crystal; space group; case; theory; remark; result
underdense amorphous InGaZnO4 of density 4.75 g/cm³; -; O atom (of those within 4 Å) whose 1s level changes most at interstitial H (charge -1); r2SCAN ΔSCF; "not checked against measurements; a learned potential made the glass; some sites aren't minima in HSE06; some sites include a lasting rearrangement of the glass; most sites probably have a lower form"; 1σ spread of the O 1s core-level binding-energy shift over 32 sites 0.47 eV
gas-phase reaction SbH2(SiMe3) → SbH2 + SiMe3; -; -; a collision-limit estimate on ωB97M-V//PBE0-D3(BJ); not checked against measurements; "log10(k∞,max/s⁻¹) at 200 °C -10.5; log10(k∞,max/s⁻¹) at 300 °C -5.6; log10(k∞,max/s⁻¹) at 400 °C -2.1"
Si; -; iodine at a substitutional site, dopant-favourable growth limit, (Δμ_I, Δμ_Si) = (-1.06, 0) eV with respect to the elements; r2SCAN with HSE06 band edges; "not converged with the cell's size; an unsure finite-size correction; not checked against measurements"; defect formation energy ΔHD,q (q = +3, EF = EV) 3.85 eV
β-Si3N4(0001) with 6.0 NH2 and 6.0 NH per nm²; -; "band of the rock of NH2 bonded to Si (one mode per cell) at the reacting site after the step N-MoCl4* + NH3 → N-MoCl3(NH2)* + HCl (earlier: MoCl5 binds at N-H and loses Cl as HCl; one surface proton had also moved), 1.5 nm² cell"; rev-vdW-DF2; "not checked against measurements; the product may have lower forms; less sure, as it couples to atoms that were held"; IR band intensity per simulation cell (electric field along the surface normal) 0.3 km/mol
a-In-Zn-O (cation ratio In:Zn = 2:1); -; O atom (bonded to 2 In and 2 Zn at 1.91 to 2.17 Å), defect-free, melt-quenched sample 1; r2SCAN with semicore states; "such values missed their lab check; a learned potential made the glass"; ¹⁷O quadrupolar coupling constant C_Q -1.47 MHz
amorphous InGaZnO_x (In/Ga/Zn molar ratio 5/1/3); -; In atom (bonded to 6 O at 2.09 to 2.35 Å), defect-free, melt-quenched sample 4; r2SCAN with semicore states; "such values missed their lab check, which had only other elements; a learned potential made the glass"; ¹¹⁵In quadrupolar coupling constant C_Q -126 MHz
α-phase Al2O3(0001) surface after hydroxylation, with an areal density of bridging OH of 15.3 nm⁻²; -; reaction O-H* + Ir(acac)3 → O-Ir(acac)2* + Hacac (first ligand exchange), 1.37 nm² surface cell; rev-vdW-DF2//r2SCAN+rVV10; "r2SCAN+rVV10 missed its lab check on barriers; a higher saddle may lie on the way"; energetic span of the reaction path, desorption included (largest rise from any state to a later one) 2.61 eV
a-Ga-Zn-O (cation ratio Ga:Zn = 2:1); -; "Ga atom (bonded to 4 O; 2.36 Å from the defect) at an O vacancy holding one H (charge -1; as H on metal; the missing O was bonded to 3 Ga; nearest metals Ga at 1.8 Å, Ga at 2.4 Å, Ga at 2.5 Å, Ga at 2.6 Å and Zn at 3.0 Å)"; HSE06 on r2SCAN geometries; "such values missed their lab check; a learned potential made the glass; metals trap two of the electrons, and in HSE06 such forms are almost never as stable as charge +1"; ⁷¹Ga QCC (C_Q) 28.1 MHz
intermediate of the gas-phase ligand exchange NiCp2 + AlCl3 → NiCpCl + AlCpCl2; -; triplet electronic state, with both the bonds the reaction breaks and those it forms; ωB97X-D3(BJ); -; "distance between the Ni and C atoms whose bond is broken in the reaction 2.34 Å; MBO(Ni–C) for the bond broken during the reaction 0.69; distance between the Al and Cl atoms whose bond is broken in the reaction 2.20 Å; MBO(Al–Cl) for the bond broken during the reaction 0.78; Ni–Cl distance (bond formed in the reaction) 2.34 Å; Mayer bond order of the Ni–Cl bond formed in the reaction 0.52"
clean Cu(100) slab; -; etch step SF6(g) → 2 F (each on 2 Cu) + SF4 (on 1 Cu), where the SF4 is held only through its F, with no bond from its S to the surface (SF6 breaking its S-F bond), 1.01 nm² surface cell; transition-state theory on RPBE//r2SCAN+rVV10; "not checked against measurements; a structure isn't fully relaxed"; "log10(rate/s⁻¹) per free site, from the gas at 1 Torr and 25 °C -5.0; log10(rate/s⁻¹) per free site, from the gas at 1 Torr and 250 °C -1.0; log10(rate/s⁻¹) per free site, from the gas at 1 Torr and 600 °C 1.5"
β-phase Ga2O3(-201) with an amorphous Al2O3 overlayer; -; "Al atom (bonded to 4 O at 1.75 to 1.83 Å; 4.9 Å into the amorphous Al2O3 from the interface) in a stack"; hybrid DFT (HSE06); "one small model of the interface; the glass has partly ordered"; Al IAO charge (ground state) 1.34 e
amorphous Ga2O3; -; Ga atom (bonded to 6 O at 1.93 to 2.22 Å), defect-free, quenched sample 3; r2SCAN with semicore states; "such values missed their lab check; a learned potential made the glass"; ⁷¹Ga QCC (C_Q) -17.8 MHz
adsorbate-free Co(0001) surface; -; ordered monolayer of the phosphonic acid C11H25O4P (R-PO(OH)2 → RPO3H* + ½ H2, R = 11-hydroxyundecyl), coverage 3.17 molecules nm⁻², 1 per surface cell; rev-vdW-DF2; -; "number of gauche defects in the chains 0 per cell; average number of molecule–surface bonds 2 per molecule; bond length ⟨r(O_mol–Co_surf)⟩ 2.00 Å"
Gd in place of Hf paired with a vacancy of O at the 180° domain wall on (010) in polar orthorhombic (Pca21) Hf0.5Zr0.5O2; -; with the tetragonal pattern kept and the polar layers in register, cations ordered in planes that alternate along c, charge +1, defect at (0, 0, 0) and (0.25, -0.25, 0.25) of the non-polar parent's cell, 3-fold O site, one defect per 53 Å² of wall; r2SCAN on r2SCAN+rVV10 geometries; "not checked against measurements; the wall slides freely from some places; the wall is held partway through a step, so it depends on the defects' spacing; uncorrected for its images' field, which can attract the wall"; binding energy between defect and domain wall, Eb > 0 for attraction 0.511 eV
zinc-blende-type GaN alloyed with Li and Zr at cation fractions of 2.08% and 4.17%, respectively; -; fully relaxed, single Ga45Zr2LiN48 SQS; r2SCAN+rVV10; not checked against measurements; cell parameter a 4.512 Å
phosphosilicate glass (P/Si molar ratio 0.125, simulated as Si32P4O74); -; one He atom; r2SCAN on r2SCAN+rVV10 geometries; "not checked against measurements; the glass is a bond-switching model"; "gas permeation barrier, taken as the maximum insertion energy along the easiest path through the glass with respect to the free gas (median of 5 supercells) 0.25 eV; median diffusion barrier over 5 cells (highest point on the lowest-barrier path through the glass, relative to the lowest-energy site) 0.25 eV"
α-cristobalite SiO2(101) at a hydroxyl coverage of 4.9 nm⁻² (one OH per silanol Si); -; reaction O-H* + SiH3(NSi2H6) → O-SiH2(NSi2H6)* + H2 (first ligand exchange), 1.63 nm² supercell; transition-state theory on r2SCAN+rVV10; this method missed its lab check on barriers; "common logarithm of the rate coefficient in s⁻¹ for reaction from the adsorbed state at T = 300 °C -0.9; common logarithm of the rate coefficient in s⁻¹ for reaction from the adsorbed state at T = 400 °C 0.8"
W adatom on free-standing graphene with a F-passivated six-atom pore (one ring missing), one F on each of the 6 rim atoms; -; -; r2SCAN+rVV10; "not checked against measurements; a trap on the path costs more to leave; the highest hop lies on one face, not in the crossing; assumes that the spin changes freely"; penetration barrier through the sheet from the landing site 1.67 eV
an adlayer of CN on Al-terminated Al3Ti(110); -; 1.4 nm² cell; rev-vdW-DF2; not checked against measurements; coverage-dependent average formation energy per adsorbate, θ = 0.7 nm⁻², relative to CH4, NH3 and H2 in the gas phase 1.99 eV
amorphous In-Ga-Zn oxide (In:Ga:Zn = 5:1:6); -; O atom (bonded to 2 In and 2 Zn at 2.03 to 2.23 Å), defect-free, quenched sample 3; r2SCAN with semicore states; "such values missed their lab check; a learned potential made the glass"; ¹⁷O quadrupolar coupling constant C_Q 2.59 MHz
V_O near the a-HfO2/a-InGaZn4O7 interface; -; 6.7 Å into the amorphous InGaZn4O7 from interface 1, total charge +2, reaction: H in the O vacancy + H on a nearby anion → the vacancy + H2; r2SCAN + harmonic transition-state theory; "one path at one site in one model; an end point may not be fully relaxed; may include a change elsewhere in the stack; the reactants have a lower arrangement; only H's modes are counted, with one too many at the saddle; no tunnelling; not checked against measurements"; "hydrogen/deuterium rate ratio of the forward reaction at 125 °C 2.1; hydrogen/deuterium rate ratio of the forward reaction at 400 °C 1.5"
aqueous conversion of [Ti(OH)4(H2O)2] (distorted octahedral, singlet) to [Ti(OH)4] (tetrahedral, singlet); -; H₂O(l) used to balance the equation; r2SCAN-D4/SMD//B3LYP-D4 with no outer waters; not checked against measurements; standard Gibbs energy difference (products − reactants) at 25 °C -17.3 kJ/mol
4H-SiC; P63mc; Re on Si's site, on the hexagonal site of Si, net spin 1 μB at charge 0 and 0 μB at charge -1; DD-r2SCAN; such values missed their lab check; "emission bandwidth at 0 K for electron capture by a center of charge 0 0.30 eV; luminescence band width at 0 K for capture of a hole by the defect with charge -1 0.31 eV"
MoCl4 adsorbed on Mo/N-terminated β-Mo2N(001); -; -; optB88-vdW//rev-vdW-DF2; the same calculation in rev-vdW-DF2 missed its lab check; "adsorbate binding energy (negative = attractive) -6.00 eV; formation energy, ΔE_form, using solid Mo, HCl gas and H2 gas as references -6.80 eV"